Computed values

Crystal	Space group	Case	Functional	Result
tetragonal Cu2LaGe2	I4/mmm	Si substitutional on Ge (Si_Ge), 10% Si	DFT (LDA)	electronic DOS in a window of about ±0.4 eV centered on the Fermi energy 0.252 states/eV per atom
cubic SnBaO3	-	Sb substitutional on Sn (Sb_Sn), 1 in 7	DFT-PBE	computed gap between the highest occupied and lowest unoccupied levels 0.000 eV